Calculated properties

Formula, Symmetry, Method, Energy of formation [eV per atom]
Sr-Ca-Al compound SrCa2Al, P4mm, r²SCAN+rVV10, -0.09